{"formula": "AlIrTaLi", "sg": "F-43m, cubic", "xc": "DFT-PBE", "theoretical band gap [eV]": 0.48}
{"formula": "ScLaGe", "sg": "I4/mmm, tetragonal", "xc": "DFT (r2SCAN)", "volume [Å³ per atom]": 26.1}
{"formula": "CaNa2S2", "sg": "Pbcn, orthorhombic", "xc": "r²SCAN+rVV10", "formation energy [eV per atom]": -1.60}
{"formula": "Th2CN", "sg": "R-3m", "xc": "DFT (r2SCAN)", "magnetic moment [μB per atom]": 0.00}